Calculations on the reaction Al-N + CH3OH → Al-OCH3 + H-N of one molecule with one Al-N bond in a-AlN (for a single typical 1.92 Å bond, target Al 4-fold coordinated by N, leaving N 4-fold by Al at 102°, 106° and 124° to the bond) with r2SCAN+rVV10 (remark: a learned potential made the glass; other bonds change too; the molecule falls apart with no barrier; the attacked bond doesn't fully break) yield a zero-point correction to the reaction energy (from the free gas and the empty glass) of 0.16 eV.

With r2SCAN+rVV10, we obtain for the etch step *ZrCl2 + HCl(g) → *ZrCl2-Cl + H (on 1 O), where Cl is shared with Zr (HCl splitting its H-Cl bond; once the site has reacted with 2 HCl) on adsorbate-free monoclinic ZrO2(001) (cell area 1.07 nm²) (remark: the surface is metastable, as it has a lower form) a zero-point correction to the reaction energy (from the separated reactants to the product) of 0.14 eV.

Calculations on the reaction Si-H + H2 → Si-H + H2 of one molecule with one Si-H bond in silicon-rich hydrogenated amorphous silicon nitride (SiN:H) with 13% H (modelled as Si52N56H16) (at one 1.49 Å bond picked for a low transition state, with the attacked Si bonded to 1 H, 2 N and 1 Si, and the leaving H to 1 Si) with r2SCAN+rVV10 (remark: the glass is a bond-switching model; an exchange, so it measures only a rearrangement of the glass) yield a zero-point correction to the reaction energy (from the free gas and the empty glass, with the by-product removed to the gas) of 0.00 eV.

Calculations on the reaction OH* + H2S → SH* + H2O (surface group's replacement) on OH-covered wurtzite ZnO(0001) with 5.6 bridging OH groups per nm² (1.08 nm² supercell) with r2SCAN+rVV10 (remark: other bonds change too; the polar slab has an unscreened field; the product isn't quite the equation's) yield a zero-point correction to the reaction energy (from the separated reactants to the separated products) of 0.16 eV.

With r2SCAN+rVV10, we obtain for the reaction Hf-O + H2S → Hf-SH + H-O of one molecule with one Hf-O bond in amorphous HfO2 (at one 2.08 Å bond picked for a low transition state and for a low product, with the attacked Hf bonded to 6 O, and the leaving O to 3 Hf at angles of 106° and 147° to the bond) (remark: a learned potential made the glass; other bonds change too; the attacked bond doesn't fully break) a zero-point correction to the reaction energy (from the free gas and the empty glass) of 0.19 eV.

With r2SCAN+rVV10, we obtain for the etch step (*Ge)(*Si)(*SiF)SiF + F(g) → (*Ge)(*SiF)SiF2 + *Si• (F• breaking the Si-Si back bond; Ge in place of one of the site's Si neighbours) on Si(100)-(2×1), with one F on each dimer atom (1.18 nm² cell) a zero-point correction to the reaction energy (from the separated reactants to the product) of 0.06 eV.

With r2SCAN+rVV10, we obtain for the reaction Ge-O + CH3OH → Ge-OCH3 + H-O of one molecule with one Ge-O bond in amorphous GeO2 (at one 1.74 Å bond picked as typical, with the attacked Ge bonded to 4 O, and the leaving O to 2 Ge at an angle of 126° to the bond) (remark: a learned potential made the glass) a zero-point correction to the reaction energy (from the free gas and the empty glass) of 0.09 eV.

Calculations on the etch step *RuO3 + *O → RuO4(g) (the Ru is an adatom, and takes O from the terrace) on Ru(0001) with 4.0×10¹⁴ O/cm² on its terrace (1.01 nm² supercell) with r2SCAN+rVV10 (remark: other bonds change too) yield a zero-point correction to the reaction energy (to the separated products) of 0.02 eV.

With r2SCAN+rVV10, we obtain for the reaction Al-O + HCl → Al-Cl + H-O of one molecule with one Al-O bond in a-Al2SiO5 (for one 1.75 Å Al–O linkage taken as typical, its attacked Al having 4 bonds to O and its outgoing O having 1 to Si and 2 to Al, at 116° and 150° to the linkage) (remark: a learned potential made the glass; other bonds change too; the attacked bond doesn't fully break) a zero-point correction to the reaction energy (from the free gas and the empty glass) of 0.16 eV.

With r2SCAN+rVV10, we obtain for the etch step (*NH)(*O)Si(OH)2 + H2O(g) + H2O(g) → (*O)Si(OH)3 + *NH2 + H2O(g) (H2O breaking the Si-N back bond, with a second H2O as the proton's relay; once the site has reacted with 1 H2O) on a-Si2N2O (1.7 NH2 nm⁻², 3.4 OH nm⁻², 3.4 NH nm⁻²) (Si site with initial Si-O bond lengths of 1.62, 1.63 and 1.66 Å and Si-N of 1.71 Å, cleavage of the 1.71 Å bond, 1.18 nm² surface cell) (remark: its edge-sharing tetrahedra may be unusually reactive; one patch of a glass that a learned potential made; one site of one small amorphous model; the surface is metastable, as it has a lower form) a zero-point correction to the reaction energy (from the separated reactants to the separated products) of 0.15 eV.

With r2SCAN+rVV10, we obtain for the reaction Ga-O + HBr → Ga-Br + H-O of one molecule with one Ga-O bond in amorphous Ga2O3 (at one 1.79 Å bond picked for a low transition state and for a low product, with the attacked Ga bonded to 4 O, and the leaving O to 2 Ga at an angle of 103° to the bond) (remark: a learned potential made the glass; other bonds change too; the molecule falls apart with no barrier; the attacked bond doesn't fully break) a zero-point correction to the reaction energy (from the free gas and the empty glass) of 0.16 eV.

With r2SCAN+rVV10, we obtain for the etch step (*N)3Si(OH) + H2O(g) + H2O(g) → (*N)2Si(OH)2 + *NH + H2O(g) (H2O breaking the Si-N back bond, with a second H2O as the proton's relay) on a-Si3N4 surface model with 4.3 NH2 sites and 4.3 NH sites per nm² (cleavage of the 1.75 Å bond of the Si initially coordinated by O at 1.65 Å and N at 1.74, 1.75 and 1.77 Å, cell area 1.16 nm²) (remark: its edge-sharing tetrahedra may be unusually reactive; one patch of a glass that a learned potential made; one site of one small amorphous model; the surface is metastable, as it has a lower form) a zero-point correction to the reaction energy (from the separated reactants to the separated products) of 0.12 eV.